DFT results

When U3Si2C2 (I4/mmm) is calculated with DFT-r2SCAN, the N(E) within ~0.2 eV of E_F is 1.294 states/eV per atom, the electron spin polarization in an energy window around E_F is 65.09 % and the largest atomic spin magnetic moment is 1.878 μB.
When Al6N5P (R3) is calculated with PET-OMAD-S (machine-learned potential), the lowest zone-center optical phonon frequency (negative if imaginary) is 185.2 cm-1.
We ran DFT-PBEsol on WNi₂ (I4/mmm, #139) and found that its lowest zone-center optical phonon frequency (negative if imaginary) is 140.4 cm-1.
When Al₂Te₂S₃ (C2/m, #12) is calculated with r²SCAN+rVV10, the enthalpy of formation is -0.65 eV atom⁻¹.
When Ru5CoAl6 (Cmmm) is calculated with PET-OMat-S (machine-learned potential), the enthalpy of formation is -0.62 eV atom⁻¹.
We ran DFT-PBEsol on RbCrSe₂ (R-3m, #166) (↑↓↑↓ spin order) and found that its ⟨d_NN⟩ is 2.747 Å.
When Cd₅BeS₃Se₃ (P3m1, #156) is calculated with DFT-PBEsol, the enthalpy of formation is -0.58 eV atom⁻¹.
We ran PET-OMat-S (machine-learned potential) on Rh₂CuNiAl₂ (Fmm2, #42) and found that its cell volume per atom is 15.6 A^3/atom.
When HfPo (P6₃/mmc, #194) is calculated with DFT-HSE06, the lowest zone-center optical phonon frequency (negative if imaginary) is 74.42 cm-1.
When MgScAu₄Zn₂ (R3m, #160) (R3m configuration, 75% heteroatomic pairs) is calculated with v2-sregTM, the N(E) within ~0.4 eV of E_F is 0.371 states/eV per atom.
When TiTa₄Re₅ (P4/mmm, #123) (constrained to the TiTa₄Mn₅ lattice) is calculated with DFT (LDA), the N(E) within ~0.2 eV of E_F is 0.478 states/eV per atom.
We ran PET-OMat-S (machine-learned potential) on Co (Pm-3n) and found that its v_L (polycrystal) is 5.339 km s⁻¹, its aggregate shear-wave velocity V_S is 2.387 km s⁻¹ and its Debye temperature from elastic constants is 360.2 K. In experiments on Co (P63/mmc), the longitudinal speed of sound is 5.732 km/s and the Debye temperature is 440 K (calorimetric, fit at T near theta/2). In experiments on Co (hcp, P63/mmc), the transverse speed of sound is 3037 m/s (polycrystal).